Q: What does PBE give for InAgTe2 (P-42_1m)?
A: The density of states within about 0.2 eV of the Fermi energy is 0.274 states/eV per atom.

Task: estimate the PBEsol result for the RhSn(0 0 1) surface (P2_13) (10.2 Å film).
Answer: density of states within about 0.2 eV of the Fermi energy 0.524 states/eV per atom

Q: What does PBE give for the CoAg(11-20) surface (R-3m) (6.8 Å film)?
A: The density of states within about 0.2 eV of the Fermi energy is 1.056 states/eV per atom, the spin polarization near the Fermi level is -70.53 % and the maximum spin magnetic moment on a single atom is 1.872 μ_B.

Q: What does PBEsol give for the ordered Zr0.5Ti0.5Si(1 0 0) surface (Pmn2_1) (5.5 Å film)?
A: The density of states within about 0.2 eV of the Fermi energy is 0.551 states/eV per atom.

Q: What does r²SCAN give for the L10 NiCu(1 1 0) surface (P4/mmm) (13.8 Å film) (remark: doubtful)?
A: The density of states within about 0.2 eV of the Fermi energy is 1.157 states/eV per atom.

Task: estimate the PBEsol result for the (11-20) surface of Ge3C (P63mc) (5.5 Å film).
Answer: density of states within about 0.2 eV of the Fermi energy 0.433 states/eV per atom

Q: What does r²SCAN give for the ordered Ta0.75Nb0.25C(0 1 0) surface (C2/m) (4.7 Å film)?
A: The density of states within about 0.2 eV of the Fermi energy is 0.539 states/eV per atom.

Q: What does PW91 give for Ta2Si (I4/mcm)?
A: The density of states within about 0.2 eV of the Fermi energy is 0.567 states/eV per atom.

Task: estimate the revPBE result for a film, in (110) orientation, of Al2Cu (about 12 Å thick, with Pt for the outermost Al).
Answer: density of states within about 0.2 eV of the Fermi energy 0.319 states/eV per atom

Task: estimate the PBEsol result for the LaHg2(11-20) surface (P6/mmm) (12.5 Å film).
Answer: density of states within about 0.2 eV of the Fermi energy 0.881 states/eV per atom

Q: What does PBE give for the LiRuGa2(1 1 0) surface (Fm-3m) (10.7 Å film)?
A: The density of states within about 0.2 eV of the Fermi energy is 0.466 states/eV per atom.

Task: estimate the optB88-vdW result for the (11-20) surface of WC-type NbN (P-6m2) (7.3 Å film).
Answer: density of states within about 0.2 eV of the Fermi energy 0.576 states/eV per atom

Task: estimate the SCAN result for the ordered TiSi0.5Ge0.5(1 0 0) surface (C2/m) (8.7 Å film).
Answer: density of states within about 0.2 eV of the Fermi energy 0.649 states/eV per atom

Q: What does PBEsol give for a film, in (001) orientation, of WNbSi4 (about 12 Å thick, with As for the outermost Si)?
A: The density of states within about 0.2 eV of the Fermi energy is 0.457 states/eV per atom.

Q: What does PBEsol give for the alpha-Co2Si(1 0 0) surface (7.2 Å film)?
A: The density of states within about 0.2 eV of the Fermi energy is 1.141 states/eV per atom, the spin polarization near the Fermi level is -39.47 % and the maximum spin magnetic moment on a single atom is 1.429 μ_B.

Task: estimate the r²SCAN result for bcc Fe (Im-3m).
Answer: density of states within about 0.2 eV of the Fermi energy 0.709 states/eV per atom, ⟨v_F⟩ 4.440 10⁵ m/s, spin polarization near the Fermi level -48.37 % and maximum spin magnetic moment on a single atom 2.677 μ_B
Experiment gives it an ordered moment of 2.175 μB (α, for Fe, 300 K, spin moment).

Task: estimate the LDA result for a sheet of InSbTe3 (R3m) (3 layers) (remark: doubtful).
Answer: density of states within about 0.2 eV of the Fermi energy 0.155 states/eV per atom

Q: What does PBE give for the (001) surface of CrB-type SrSi (Cmcm) (8.1 Å film)?
A: The density of states within about 0.2 eV of the Fermi energy is 0.645 states/eV per atom.

Q: What does PBEsol give for the Hf2NbN3(0 0 1) surface (Immm) (9.5 Å film)?
A: The density of states within about 0.2 eV of the Fermi energy is 0.499 states/eV per atom.

Q: What does PBE give for a film, in (100) orientation, of Zr2Zn (about 8 Å thick)?
A: The density of states within about 0.2 eV of the Fermi energy is 1.192 states/eV per atom.

Task: estimate the PBEsol result for the Ni3Sn-type LaAl3(0001) surface (P6_3/mmc) (9.2 Å film) (remark: doubtful).
Answer: density of states within about 0.2 eV of the Fermi energy 0.557 states/eV per atom

Task: estimate the r²SCAN result for the RuPd2NiGe2(0 0 1) surface (P-4m2) (19.2 Å film).
Answer: density of states within about 0.2 eV of the Fermi energy 0.792 states/eV per atom

Task: estimate the PBE result for the (010) surface of FeNiB2 (Pmn21) (10.1 Å film) (remark: doubtful).
Answer: density of states within about 0.2 eV of the Fermi energy 0.643 states/eV per atom

Task: estimate the PBEsol result for a film, in (0001) orientation, of Ti3Pb (about 10 Å thick, with Sn for the outermost Pb).
Answer: density of states within about 0.2 eV of the Fermi energy 1.268 states/eV per atom, spin polarization near the Fermi level -3.85 % and maximum spin magnetic moment on a single atom 0.427 μ_B

Q: What does r²SCAN give for the AuSn2(1 0 0) surface (Pbca) (3.5 Å film)?
A: The density of states within about 0.2 eV of the Fermi energy is 0.414 states/eV per atom.

Task: estimate the LDA result for the SrAl4(1 0 0) surface (I4/mmm) (13.2 Å film).
Answer: density of states within about 0.2 eV of the Fermi energy 0.313 states/eV per atom

Q: What does PBE give for C54 TiSi2?
A: The density of states within about 0.2 eV of the Fermi energy is 0.368 states/eV per atom.

Q: What does rSCAN give for the TiTaSi4(1 1 0) surface (F222) (8.3 Å film)?
A: The density of states within about 0.2 eV of the Fermi energy is 0.507 states/eV per atom.

Q: What does PBEsol give for Ta2NbSi6 (C222)?
A: The density of states within about 0.2 eV of the Fermi energy is 0.347 states/eV per atom.

Task: estimate the PBEsol result for the (11-20) surface of Ca2N (R-3m) (3.6 Å film).
Answer: density of states within about 0.2 eV of the Fermi energy 0.396 states/eV per atom

Task: estimate the PBE+D3 result for the 1H-CaAlSi(11-20) surface (6.3 Å film).
Answer: density of states within about 0.2 eV of the Fermi energy 0.507 states/eV per atom

Task: estimate the RPBE result for TaNbC2 (P4/mmm).
Answer: density of states within about 0.2 eV of the Fermi energy 0.329 states/eV per atom and ⟨v_F⟩ 8.737 10⁵ m/s